{"compound": "Na6O7C2", "space_group": "R-3", "method": "r2SCAN", "volumetric mass density [g cm⁻³]": 2.32, "E_compound − E_competing phases [meV atom⁻¹]": 63, "cohesion energy [eV atom⁻¹]": 4.48}
{"compound": "Al5Si18C20PN4", "space_group": "Pm", "method": "r2SCAN", "volumetric mass density [g cm⁻³]": 3.23, "E_compound − E_competing phases [meV atom⁻¹]": 48, "cohesion energy [eV atom⁻¹]": 6.25}
{"compound": "Bi2Rh3Sc2", "space_group": "I4/mmm", "method": "r2SCAN", "volumetric mass density [g cm⁻³]": 9.65, "E_compound − E_competing phases [meV atom⁻¹]": 67, "cohesion energy [eV atom⁻¹]": 4.80, "total DOS at the Fermi energy [per eV per atom]": 0.53}
{"compound": "V3C2", "space_group": "R-3c", "method": "PBEsol", "volumetric mass density [g cm⁻³]": 5.88, "E_compound − E_competing phases [meV atom⁻¹]": 38, "total DOS at the Fermi energy [per eV per atom]": 0.74}
{"compound": "NbInMg2N4", "space_group": "I-42m", "method": "r2SCAN+rVV10", "volumetric mass density [g cm⁻³]": 4.75, "E_compound − E_competing phases [meV atom⁻¹]": 72, "cohesion energy [eV atom⁻¹]": 4.96}
{"compound": "AgMg2AlSe4", "space_group": "I-42m", "method": "r2SCAN+rVV10", "volumetric mass density [g cm⁻³]": 4.12, "E_compound − E_competing phases [meV atom⁻¹]": 10, "cohesion energy [eV atom⁻¹]": 3.75}
{"compound": "Al3Be2As3Te2", "space_group": "R3m", "method": "r2SCAN", "volumetric mass density [g cm⁻³]": 4.21, "E_compound − E_competing phases [meV atom⁻¹]": 17, "cohesion energy [eV atom⁻¹]": 3.70}
{"compound": "CdCu2GeTeS3", "space_group": "Cm", "method": "r2SCAN+rVV10", "volumetric mass density [g cm⁻³]": 5.18, "E_compound − E_competing phases [meV atom⁻¹]": 40, "cohesion energy [eV atom⁻¹]": 3.57}
{"compound": "Ni2Co2Fe", "space_group": "Cmmm", "method": "r2SCAN", "volumetric mass density [g cm⁻³]": 8.89, "E_compound − E_competing phases [meV atom⁻¹]": 33, "cohesion energy [eV atom⁻¹]": 4.76, "total DOS at the Fermi energy [per eV per atom]": 0.51}
{"compound": "InSc2CuS4", "space_group": "P2/m", "method": "r2SCAN+rVV10", "volumetric mass density [g cm⁻³]": 4.10, "E_compound − E_competing phases [meV atom⁻¹]": 52, "cohesion energy [eV atom⁻¹]": 4.95}
{"compound": "Ga2CoZr", "space_group": "I4mm", "method": "r2SCAN", "volumetric mass density [g cm⁻³]": 7.94, "E_compound − E_competing phases [meV atom⁻¹]": -11, "cohesion energy [eV atom⁻¹]": 4.54, "total DOS at the Fermi energy [per eV per atom]": 0.47}
{"compound": "ditantalum carbide", "space_group": "P3m1", "method": "r2SCAN", "volumetric mass density [g cm⁻³]": 14.95, "E_compound − E_competing phases [meV atom⁻¹]": 42, "cohesion energy [eV atom⁻¹]": 8.50, "total DOS at the Fermi energy [per eV per atom]": 0.24, "expt.": "Ta2C (P-3m1): density 15.1 g/cm³ (298 K); Ta2C (hexagonal): cohesive energy 8.58 eV per atom (atomization energy from thermochemical data at 298 K)"}